Calculated properties

Within harmonic transition-state theory on optB88-vdW//rev-vdW-DF2, *SiHF3 → *SiHF2 + *F over Mo(111) (remark: the same calculation in rev-vdW-DF2 missed its lab check on barriers; it probably has a faster way to split; the saddle is mainly another motion than the bond's breaking) is found to have a log₁₀ of the forward rate constant k_f (s⁻¹) at 200 °C of 10.6, a log₁₀ of the forward rate constant k_f (s⁻¹) at 300 °C of 10.9, a log₁₀ of the forward rate constant k_f (s⁻¹) at 400 °C of 11.1, a lg(k_rev/s⁻¹) at 300 °C, site-normalised, unit coverages of -2.6 and a log10 of the reactive sticking probability at 300 °C of -1.3.
Within harmonic transition-state theory on RPBE//rev-vdW-DF2, the reaction CH2CH2OH* → CH2CHOH* + H* on Rh(111) is found to have a log₁₀ of the forward rate constant k_f (s⁻¹) at 200 °C of 6.9, a log₁₀ of the forward rate constant k_f (s⁻¹) at 300 °C of 8.0, a log₁₀ of the forward rate constant k_f (s⁻¹) at 400 °C of 8.7 and a lg(k_rev/s⁻¹) at 300 °C, site-normalised, unit coverages of 6.0.
the reaction Ru(chd)(CO)3* → Ru(chd)(CO)2* + CO* on Ru(0001) precovered with 5.0 O per nm² (1.59 nm² cell, chd: 1,3-cyclohexadiene) was studied in harmonic transition-state theory on rev-vdW-DF2 (remark: this method missed its lab check on clean surfaces' barriers; may be too fast, as any rise to the separated fragments isn't counted), where its log₁₀ of the forward rate constant k_f (s⁻¹) at 200 °C equals 11.1, its log₁₀ of the forward rate constant k_f (s⁻¹) at 300 °C equals 11.5, its log₁₀ of the forward rate constant k_f (s⁻¹) at 400 °C equals 11.7 and its common logarithm of the reaction probability per surface collision from the gas phase at 300 °C, layer blocking not included equals 0.0.
Within harmonic transition-state theory on optB88-vdW//rev-vdW-DF2, formation of cyclo[CCCH2CH2CCCH2CH]* and H* from cyclo[CCCH2CH2CCHCH2CH]* on the Ir(111) facet (remark: the same calculation in rev-vdW-DF2 missed its lab check on barriers) is found to have a log₁₀ of the forward rate constant k_f (s⁻¹) at 200 °C of 6.0, a log₁₀ of the forward rate constant k_f (s⁻¹) at 300 °C of 7.3, a log₁₀ of the forward rate constant k_f (s⁻¹) at 400 °C of 8.2 and a lg(k_rev/s⁻¹) at 300 °C, site-normalised, unit coverages of 5.9.
the dissociation of MoO(HCl)(NH)Cl* into MoO(NH)Cl* and HCl* on Mo/N-terminated β-Mo2N(001) was studied in harmonic transition-state theory on RPBE//rev-vdW-DF2, where its log₁₀ of the forward rate constant k_f (s⁻¹) at 200 °C equals 12.8, its log₁₀ of the forward rate constant k_f (s⁻¹) at 300 °C equals 12.9, its log₁₀ of the forward rate constant k_f (s⁻¹) at 400 °C equals 12.9 and its lg(k_rev/s⁻¹) at 300 °C, site-normalised, unit coverages equals 10.8.